Simulation summary

crystal & space group & method & density of states N(E) averaged over approximately EF ± 0.2 eV [states/eV per atom] \\
\hline
AlBe2Hf2Sb & P-6m2 & DFT-PBE & 0.164 \\
N2SiZn & P-6m2 & PBEsol+D3(BJ) & 0.373 \\